{"compound": "gas-phase dissociative electron attachment e⁻ + SbPhCl2 → SbCl2⁻ + Ph", "method": "r²SCAN-D4//ωB97X-D3(BJ)", "remark": "not checked against measurements; a ground state's spin is unsure", "thermochemical threshold energy at 0 K [eV]": 0.95}
{"compound": "gaseous FeCpH(CO)2", "system": "name: dicarbonyl(cyclopentadienyl)hydridoiron", "method": "B2GP-PLYP-D3(BJ)//ωB97X-D3(BJ)", "remark": "not checked against measurements", "vertical ionization energy [eV]": 8.32, "adiabatic ionization energy [eV]": 8.08}
{"compound": "CSi", "space_group": "P63mc", "system": "substitutional Ge on the C site at the (5,3) triple Shockley stacking fault on the (0001) plane, 4H polytype, Zhdanov symbol read towards the Si-terminated face, charge state q = 0", "method": "r²SCAN (VASP)", "remark": "not checked against measurements", "segregation energy (on the site nearest the fault plane, negative if bound, from the bulk's cubic site) [eV]": 0.007, "segregation energy (on the lowest site near the fault, negative if bound, from the bulk's cubic site) [eV]": 0.001}
{"compound": "Ruddlesden-Popper phase Sr5Ti4O13", "system": "(001) film at -2% biaxial strain, space group Ccce, the ideal Ruddlesden-Popper cell's axes a ≤ b", "method": "PBEsol on r²SCAN+rVV10 geometries", "remark": "not checked against measurements", "mean Born effective charge of Sr along a [e]": 2.47, "mean Born effective charge of Sr along b [e]": 2.47, "mean Born effective charge of Sr along c [e]": 2.66, "mean Born effective charge of Ti along a [e]": 7.33, "mean Born effective charge of Ti along b [e]": 7.33, "mean Born effective charge of Ti along c [e]": 6.11}
{"compound": "Si nitride Si-N bond cleavage by OH⁻ (SiF3-NH2 cluster, aqueous phase)", "system": "1 M etchant, 3 more waters treated explicitly, associative channel", "method": "ωB97M-V/C-PCM//B3LYP-D4", "remark": "this method missed its lab check", "Gibbs energy of the reactant complex relative to the separated reactants (25 °C) [kJ/mol]": 32.0, "Gibbs energy of the first transition state relative to the separated reactants (Si-O forms, 25 °C) [kJ/mol]": 35.8, "Gibbs energy of the first intermediate relative to the separated reactants (adduct, 25 °C) [kJ/mol]": 8.7, "Gibbs energy of the second intermediate relative to the separated reactants (adduct, 25 °C) [kJ/mol]": -69.5, "Gibbs energy of the third transition state relative to the separated reactants (H transfer, 25 °C) [kJ/mol]": -31.5, "Gibbs energy of the third intermediate relative to the separated reactants (adduct, 25 °C) [kJ/mol]": -49.1}
{"compound": "IrLu3", "space_group": "Pnma", "system": "r²SCAN meta-GGA geometry, axes labelled b, a, c from longest to shortest", "method": "r²SCAN with spin–orbit coupling", "product ρλ of resistivity and mean free path (constant mean free path, along a) [×10⁻¹⁶ Ω m²]": 44.0, "product ρλ of resistivity and mean free path (constant mean free path, along b) [×10⁻¹⁶ Ω m²]": 37.0, "product ρλ of resistivity and mean free path (constant mean free path, along c) [×10⁻¹⁶ Ω m²]": 38.2, "product ρλ of resistivity and mean free path (constant mean free path, from the conductivity's mean over directions) [×10⁻¹⁶ Ω m²]": 39.5}
{"compound": "CH2CHCHCH2 adsorbed on Rh(211)", "method": "rev-vdW-DF2", "remark": "this method missed its lab check on binding energies", "harmonic free energy of adsorption at 10 Pa (200 °C) [eV]": -1.57, "harmonic free energy of adsorption at 10 Pa (300 °C) [eV]": -1.29, "harmonic free energy of adsorption at 10 Pa (400 °C) [eV]": -1.03}
{"compound": "gaseous BCl2", "system": "name: boron dichloride", "method": "ωB97X-D3(BJ)", "zero-point energy [eV]": 0.124}
{"compound": "gaseous NiO", "system": "p = 10 Pa, p(N2) = 100 Pa", "method": "unimolecular rate theory on ωB97M-V//PBE0-D3(BJ)", "remark": "this method missed its lab check on main-group rates; unsure, as CCSD(T) disagrees; a ground state's spin is unsure", "log10 of an upper bound on the total one-step unimolecular decomposition rate in s⁻¹ (100 °C)": -39.6, "log10 of an upper bound on the total one-step unimolecular decomposition rate in s⁻¹ (200 °C)": -29.8, "log10 of an upper bound on the total one-step unimolecular decomposition rate in s⁻¹ (300 °C)": -23.4, "log10 of an upper bound on the total one-step unimolecular decomposition rate in s⁻¹ (400 °C)": -19.0}
{"compound": "substrate-free ZrO2 film 6 cation layers thick, cut parallel to the (001) plane of the tetragonal P42/nmc crystal", "system": "indices referred to a 3.6 × 3.6 × 5.2 Å cell, in-plane lattice parameters optimized, as-cut areas used, clean surfaces", "method": "r²SCAN+rVV10", "remark": "not checked against measurements; the film left that phase as it relaxed, and what it became depends on the search", "excess energy per surface area (mean of both faces, relative to the crystal) [J/m²]": 1.262, "energy relative to the bulk monoclinic (P21/c) phase [meV per cation]": 400.2, "magnitude of the difference between its faces' vacuum levels [eV]": 0.00}
{"compound": "Al at the (11-23)[1-100] symmetric tilt grain boundary in hcp Ru", "system": "one solute atom per 0.83 nm²", "method": "PBEsol", "remark": "the same calculation in r2SCAN missed its lab check", "segregation energy from a substitutional site in bulk Ru (negative if bound) (most stable site) [eV]": -0.84}
{"compound": "aqueous [TiO(C2H2O4)(H2O)4]²⁺ ion", "system": "octahedral, singlet, ligand bound by 1 carboxyl O, protonated at carboxyl O ×2; ligand, in any protonation state: oxalate", "method": "B3LYP-D4/C-PCM with 12 explicit outer waters", "remark": "a structure keeps a stray imaginary mode", "mean bond length from Ti to the ligand's carboxyl O [Å]": 2.500, "mean bond length from Ti to oxo [Å]": 1.631, "mean bond length from Ti to water [Å]": 2.049, "number of hydrogen bonds donated to the outer waters": 9, "number of hydrogen bonds accepted from the outer waters": 2}
{"compound": "substrate-free Hf0.5Zr0.5O2 film 3 cation layers thick, cut parallel to the (101) plane of the tetragonal P42/nmc crystal", "system": "Miller indices referred to a 3.6 × 3.6 × 5.2 Å cell, alternating Hf and Zr planes, 4 H2O adsorbed per 45 Å² cell on each surface", "method": "r²SCAN+rVV10", "remark": "not checked against measurements; it may have no barrier to the lower form; sensitive to the arrangement of H; only metastable", "mean cation Bader charge in cation layer 1 (counted from the face with the higher vacuum level) [e]": 2.68, "mean cation Bader charge in cation layer 2 (counted from the face with the higher vacuum level) [e]": 2.68, "mean cation Bader charge in cation layer 3 (counted from the face with the higher vacuum level) [e]": 2.68}
{"compound": "clean Cu(111)", "system": "ordered monolayer of the phosphonic acid C11H23O3P (R-PO(OH)2 → RPO3H* + ½ H2, R = undec-10-enyl), 5.21 molecules/nm², 2 per cell", "method": "rev-vdW-DF2", "remark": "this kind of calculation missed its lab check; such tilts were far too large", "mean tilt of the tails from the surface normal [degrees]": 28.5}
{"compound": "amorphous multicomponent oxide with In, Ga and Zn cations in a mole ratio of 4:2:3", "system": "O atom (bonded to 1 Ga and 2 Zn; 3.10 Å from the defect) at an O vacancy holding one H (charge -1; as H on metal; the missing O was bonded to 2 In and 2 Zn; nearest metals Zn at 1.8 Å, Zn at 1.9 Å, In at 2.1 Å, In at 2.5 Å and Zn at 3.6 Å)", "method": "r2SCAN", "remark": "such values missed their lab check; a learned potential made the glass; it may ionize in a larger cell; metals trap two of the electrons, and in HSE06 such forms are almost never as stable as charge +1", "quadrupole coupling C_Q of ¹⁷O [MHz]": 4.44, "field-gradient asymmetry η": 0.35}
{"compound": "Co", "space_group": "P63/mmc", "system": "[2-1-10] tensile test at a constant confining pressure of 4 GPa, other stresses relaxed, stress and strain measured from the hydrostatically compressed state", "method": "RPBE", "true tensile stress (at 8.1% tensile strain) [GPa]": 9.61, "true tensile stress (at 8.8% tensile strain) [GPa]": 9.38, "true tensile stress (at 10% tensile strain) [GPa]": 8.70}